Computed values

crystal, system, functional, remark, Hf 4f7/2 binding energy shift relative to the substrate peak [eV]
amorphous HfO2 surface at a coverage of 6.7 OH per nm², "surface Hf atom (bonded to 6 O and H; 3.8 Å below the adsorbate-free surface's top heavy atom; one of 2 alike) beside intact adsorbed BH3, at a coverage of 0.84/nm²", HSE06 ΔSCF on r2SCAN+rVV10 geometries, "its lab check passed, but had no case like this; one small patch, and a learned potential made the glass; less sure for a transition metal in a compound", 0.01